{"formula": "ZrMoN", "sg": "P4/nmm, #129", "case": "(101) face, 11.8 Å thick", "xc": "r2SCAN", "average nearest-neighbour interatomic distance [Å]": 2.182, "slab thickness between the outermost nuclei [Å]": 10.91, "shortest interatomic distance [Å]": 2.075}
{"formula": "K2VCl3F", "sg": "Immm, #71", "xc": "PET-OMat-S+D3(BJ) (machine-learned potential)", "remark": "not the ground state", "modulus of rigidity (Hill average) [GPa]": 15.51, "VRH Young's modulus [GPa]": 40.08, "Voigt-Reuss-Hill Poisson ratio ν_VRH": 0.292, "speed of sound (longitudinal, polycrystalline) [km/s]": 4.549, "transverse sound velocity v_t of the polycrystalline aggregate [km/s]": 2.467, "elastic Debye temperature θ_D [K]": 285.4}
{"formula": "Hf2TiNi2", "sg": "Immm, #71", "case": "(001) face, 12.6 Å thick", "xc": "PBEsol", "specific surface energy [J/m2]": 2.35}
{"formula": "In2PAs", "sg": "P4/mmm", "case": "(110) surface, 11.1 Å film", "xc": "PBEsol+D3(BJ)", "remark": "doubtful: it includes the strain energy of another functional's geometry", "specific surface energy [J/m2]": 0.79}